Simulation summary

Crystal	Symmetry	System	Functional	Remark	Net spin moment of the cell [μB]	Largest spin moment on one atom [μB]
magnesium zinc oxide (MgZn4O5)	No. 160	neutral vacant Zn site (site 1 of 4), 30-atom supercell	DFT-PBEsol	doubtful: the moment doesn't fit the electron count, so bands are partly filled on this k-mesh	1.838	0.305